According to r²SCAN+D3(BJ)-ATM, the neutral Zr vacancy in Zr₂NbSi₂ (space group P4/mbm) (30 atoms per supercell) has a density of states within about 0.4 eV of the Fermi level of 0.519 states/eV per atom.
According to DFT-PBEsol, Hf₃Fe₂In₃ (space group P31m) has a density of states within about 0.4 eV of the Fermi level of 0.785 states/eV per atom.
At the r²SCAN+SOC level, HfPTe (space group C2/m) shows a density of states within about 0.4 eV of the Fermi level of 0.134 states/eV per atom.
According to AM05, the neutral Ge vacancy in SrRh₂SiGe (space group I4mm) (25 atoms per supercell) has a density of states within about 0.4 eV of the Fermi level of 0.395 states/eV per atom.
According to DFT-PBEsol, TiMo₃N₄ (space group P3m1) has a density of states within about 0.4 eV of the Fermi level of 0.406 states/eV per atom.
According to DFT (r2SCAN), Sc8Fe2InGa5 (space group I4/mmm) has a density of states within about 0.4 eV of the Fermi level of 0.406 states/eV per atom.
According to DFT-PBEsol, Lu substituting for Nb in NbIr (space group P4/mmm) (12.5% Lu) has a density of states within about 0.4 eV of the Fermi level of 0.769 states/eV per atom.
According to DFT (LDA), the neutral Sb vacancy (site 1 of 2) in a sheet of Sb₃Se₄ (28 atoms per supercell) has a density of states within about 0.4 eV of the Fermi level of 0.179 states/eV per atom.
According to MVS, neutral B on the Co site in La₂Rh₃Co₂B₄ (space group Fmmm) (33 atoms per supercell) has a density of states within about 0.4 eV of the Fermi level of 0.383 states/eV per atom.
According to GFN1-xTB (tight binding), B substituting for Si (site 6 of 6) in Si2CGe (space group Pmm2) (1 in 24) has a density of states within about 0.4 eV of the Fermi level of 0.123 states/eV per atom.
According to rSCAN, TiSi₂ (space group P2₁/m) has a density of states within about 0.4 eV of the Fermi level of 0.266 states/eV per atom.
According to LAK, Ta₃Ir₅ (space group Pbam) has a density of states within about 0.4 eV of the Fermi level of 0.596 states/eV per atom.
At the r²SCAN+rVV10 level, Pd on the Cu site in Co₃Cu (space group P6̄m2) (with 25% palladium) shows a density of states within about 0.4 eV of the Fermi level of 0.723 states/eV per atom, a spin polarisation near the Fermi level of -61.94 %, a net spin moment of the cell of 21.59 μB and a largest spin moment on one atom of 1.973 μB.
According to DFT-PBEsol, the neutral Mg vacancy (4-fold site) in SrMg₂Sn₂ (space group P4/nmm) (30 atoms per supercell) has a density of states within about 0.4 eV of the Fermi level of 0.323 states/eV per atom.
At the SCAN+rVV10 level, TiMo₇N₈ (space group P6̄m2) shows a density of states within about 0.4 eV of the Fermi level of 0.387 states/eV per atom.
At the DFT (r2SCAN) level, B on the C site (next to 3 Hf, 2 Nb and 1 Ta) in Hf₃Ta₂NbC₆ (space group P1̄) (1/12 substitution) shows a density of states within about 0.4 eV of the Fermi level of 0.256 states/eV per atom.
At the hybrid DFT (HSE06) level, the neutral Zr vacancy (8-fold site) in Zr₅Pb₃As (space group P6₃/mcm) (36 atoms per supercell) shows a density of states within about 0.4 eV of the Fermi level of 0.464 states/eV per atom.
At the DFT-PBEsol level, the neutral Pt vacancy (site 4 of 5) in NbPt₁₂Al₃ (space group P4/mmm) (32 atoms per supercell) shows a density of states within about 0.4 eV of the Fermi level of 0.445 states/eV per atom.
According to SOGGA, the neutral Ga vacancy (site 1 of 2) in MgPt₁₂Ga₃ (space group P4/mmm) (32 atoms per supercell) has a density of states within about 0.4 eV of the Fermi level of 0.716 states/eV per atom.
According to DFT (r2SCAN), Pb on the Ge site in D019 Fe₃Ge (1/6 substitution) has a density of states within about 0.4 eV of the Fermi level of 0.573 states/eV per atom, a spin polarisation near the Fermi level of -30.72 %, a net spin moment of the cell of 46.77 μB and a largest spin moment on one atom of 2.737 μB.
At the DFT-PBEsol level, a neutral Sn vacancy in TiNbZnSn (space group Pmmm) (32-atom cell) shows a density of states within about 0.4 eV of the Fermi level of 0.604 states/eV per atom.
At the DFT-PBEsol level, neutral interstitial H in ordered Si₀.₅Sn₀.₃₇₅Ge₀.₁₂₅ (space group P4̄3m) (32 atoms per supercell) shows a density of states within about 0.4 eV of the Fermi level of 0.157 states/eV per atom.
According to vdW-DF3-opt1, Ti on the Ir site in D019 WIr₃ (1/18 substitution) has a density of states within about 0.4 eV of the Fermi level of 0.660 states/eV per atom.
At the DFT-PBEsol level, Mo on the Ga site in D03 Fe₃Ga (1/8 substitution) shows a density of states within about 0.4 eV of the Fermi level of 0.962 states/eV per atom, a spin polarisation near the Fermi level of -19.92 %, a net spin moment of the cell of 44.99 μB and a largest spin moment on one atom of 2.524 μB.